DFT results

Formula; System; Functional; Remark; Ru 3d5/2 XPS peak position on a Fermi-referenced binding-energy scale calibrated with one measured line [eV]; ΔBE(Ru 3d5/2) vs. the substrate peak [eV]; Initial-state part of BE(Ru 3d5/2) − BE(substrate Ru 3d5/2) [eV]; Relaxation contribution to the Ru 3d5/2 chemical shift with respect to the substrate peak [eV]
Ru(0001), with a quarter layer of O in hcp hollows (2×2); "surface Ru atom (bonded to O and 9 Ru, and to F of the adsorbate; 1.1 Å below the adsorbate-free surface's top heavy atom) beside intact adsorbed MoF6, coverage 0.99 per nm²"; r2SCAN ΔSCF on r2SCAN+rVV10 geometries; "its lab check passed, but had no case like this; partly dissociated, with a bond stretched by over 18%"; 280.25; 0.26; 0.31; -0.05